{"formula": "clean Rh(111)", "case": "surface Rh atom (bonded to 9 Rh, and to Cl of the adsorbate; level with the adsorbate-free surface's top heavy atom; one of 3 alike) beside reacted HCl (split into Cl (on Rh) and H (on Rh)), coverage 1.01 per nm²", "xc": "PBEsol ΔSCF on r2SCAN+rVV10 geometries", "remark": "other products may be lower", "core-level Rh 3d5/2 binding energy (from the Fermi level, calibrated to one measured line) [eV]": 306.89, "core-level Rh 3d5/2 binding-energy shift (relative to the substrate's own line) [eV]": -0.33}